## benzaldehyde adsorbed on α-cristobalite SiO2(101) with 4.9 single silanols per nm², non-dissociative adsorption, θ = 0.61 nm⁻²
HSE06-D3//r²SCAN+rVV10 results
remark: the same calculation in r2SCAN+rVV10 missed its lab check
adsorption energy (negative if bound): -0.92 eV